K2Au3In in Pmma
functional: DFT (r2SCAN)
density: 7.86 g/cm³
formation energy ΔEcp relative to the most competing phases: -26 meV atom⁻¹
cohesion energy: 2.79 eV atom⁻¹
electronic DOS g(EF): 0.11 per eV per atom

Zn4Al4Mo3O16 in P6_3mc
functional: DFT (r2SCAN)
computed Eg: 1.85 eV

Sr3O(O2)2 in C2/m
functional: DD-r2SCANH with spin-orbit coupling
offset of the lowest direct gap above the band gap computed with DD-r²SCANH: 0.04 eV

CuTe2Br in P2_1/c
functional: r2SCAN+rVV10
largest principal effective mass of holes: 2.43 m_0
separation ΔE between the top valence band and the next lower band at the hole band edge: 0.15 eV
minimum energy separation to the next conduction band for states near the CBM: 0.23 eV
closest approach in energy of the top valence band to the next lower band around the VBM: 0.00 eV
mean in-plane effective mass of holes mh*: 1.40 m_0